Calculated properties

| Crystal | Symmetry | System | Functional | Free-carrier plasma energy [eV] |
|---|---|---|---|---|
| zirconium niobium carbide (Zr2Nb2C3) | C2/m | - | r2SCAN+rVV10, from the optical spectrum | 3.82 |
| spinel LiO4Ti2 | - | - | r2SCAN, from the optical spectrum | 2.20 |
| Tm3Ni3Al intermetallic | Cmcm | - | r2SCAN, from the optical spectrum | 3.28 |
| Nb3NiSi3 | C2/m | - | r2SCAN, from the optical spectrum | 2.84 |
| TaRhP | Pnma | - | r2SCAN, from the optical spectrum | 3.20 |
| potassium barium niobium oxide (KBa2Nb3O9) | P-3m1 | wavelength: 1000, thickness: 10 | r2SCAN, from the optical spectrum | 3.81 |
| ThCu3 intermetallic | P6_3/mmc | - | r2SCAN, from the optical spectrum | 3.61 |
| Co2Ge | Pnma | - | r2SCAN, from the optical spectrum | 3.29 |